Calculated properties

## Y2Al2C3 in R-3m
r2SCAN results
density ρ: 4.55 g/cc
decomposition energy ΔE_d (compound minus competing phases): -10 meV per atom
E_coh: 5.95 eV atom⁻¹
total DOS at the Fermi energy: 0.04 per eV per atom

## Si2Se3F2 in Pmn21
r2SCAN+rVV10 results
density ρ: 3.14 g/cc
decomposition energy ΔE_d (compound minus competing phases): 92 meV per atom
E_coh: 4.23 eV atom⁻¹

## LiLuO2 in Pnma
r2SCAN results
density ρ: 7.53 g/cc
decomposition energy ΔE_d (compound minus competing phases): -27 meV per atom
E_coh: 6.04 eV atom⁻¹

## ThNi in Cmcm
PBE results
density ρ: 11.13 g/cc
decomposition energy ΔE_d (compound minus competing phases): 9 meV per atom
E_coh: 5.96 eV atom⁻¹
total DOS at the Fermi energy: 0.92 per eV per atom

## KAlGe in P4/nmm
r2SCAN results
density ρ: 3.02 g/cc
decomposition energy ΔE_d (compound minus competing phases): -85 meV per atom
E_coh: 3.05 eV atom⁻¹
total DOS at the Fermi energy: 0.15 per eV per atom

## HfReSi2 in Pbam
r2SCAN results
density ρ: 11.35 g/cc
decomposition energy ΔE_d (compound minus competing phases): 57 meV per atom
E_coh: 6.43 eV atom⁻¹
total DOS at the Fermi energy: 0.48 per eV per atom

## Ra2Ba6Pt3P3 in R3
r2SCAN results
density ρ: 6.92 g/cc
decomposition energy ΔE_d (compound minus competing phases): 36 meV per atom
E_coh: 4.02 eV atom⁻¹
total DOS at the Fermi energy: 0.61 per eV per atom

## PaAu2In in Fm-3m
r2SCAN results
density ρ: 14.21 g/cc
decomposition energy ΔE_d (compound minus competing phases): 5 meV per atom
E_coh: 4.38 eV atom⁻¹
total DOS at the Fermi energy: 0.53 per eV per atom